Formula, Symmetry, Functional, Energy of mixing from GaP and GaN in the R-3m structure [meV/atom]
Ga₄P₃N, "Cm, no. 8", PET-OMAD-S (machine-learned potential), 20.35